Simulation summary

With DFT (PBE), we obtain for ordered Ga₀.₇₅Al₀.₂₅P₀.₂₅As₀.₇₅ (#8) an electron effective mass of 0.06 m_e. With LAK, we obtain for TaVO4 (P21/c) a volume of 11 Å³/atom. With DFT-LDA, we obtain for NbRu (#166) a density of states within about 0.2 eV of the Fermi level of 1.241 states/eV per atom and a mean Fermi velocity of 4.356 10⁵ m/s. Calculations on antifluorite dilithium telluride (under 2 GPa pressure) with DFT (PBEsol) yield a static dielectric constant of 8. With SevenNet-0+D3(BJ) (machine-learned potential), we obtain for Ti₂N₂FBr (#25) a lowest optical phonon at the zone centre (negative if imaginary) of 60.88 cm⁻¹. Calculations on ordered InGa₀.₅Al₀.₅O₃ (#8) (+1% equibiaxial strain in (001)) with DFT (PBE) yield a longest distance from O to its first shell of neighbours of 2.230 Å and a strain normal to the (001) plane of -0.552 %. Calculations on SrPb₂Zr₃O₉ (#38) (using the CaPb₂Zr₃O₉ cell parameters) with HSE06@PBE yield a computed smallest direct gap of 4.522 eV. Calculations on ordered Mg₀.₇₅Hg₀.₂₅S₀.₂₅Te₀.₇₅ (#25) with PET-OMat-S (machine-learned potential) yield a formation energy of -0.7 eV/atom. With DFT (PBEsol), we obtain for ordered PtGe₀.₅Si₀.₅ (#26) a lattice constant a of 3.665 Å, a lattice constant b of 5.998 Å, a lattice constant c of 5.659 Å, a density of 13.11 g/cm³, a mean distance to the nearest neighbour of 2.437 Å and a shortest distance from Ge to its first shell of neighbours of 2.494 Å. Calculations on Cd5SeTe4 (I-4) (+1.5% uniaxial strain along [110]) with DFT (PBEsol) yield an electron effective mass of 0.05 m_e. With RPBE, we obtain for Ru2PtNi (P4/mmm) a formation energy of 0.1 eV/atom. Calculations on MgZn4Se3Te2 (R3m) with PBE+D4 yield a hole mass (harmonic mean over directions) of 0.248 m_e. Calculations on Li2Ti3NbO8 (R-3m) with MACE-MPA-0 (machine-learned potential) yield a volume of 11 Å³/atom. With MACE-MPA-0 (machine-learned potential), we obtain for ZrSi₂N₄ (#9) a formation energy of -1.1 eV/atom. With DFT (r2SCAN), we obtain for ordered Mo₀.₅W₀.₅N (#164) a density of states within about 0.4 eV of the Fermi level of 0.435 states/eV per atom and an energy relative to the P-6m2 order with 12% unlike pairs of 0.246 meV/atom. Calculations on ordered CuS₀.₅Se₀.₅ (#156) with DFT (PBEsol) yield a density of states within about 0.4 eV of the Fermi level of 0.317 states/eV per atom.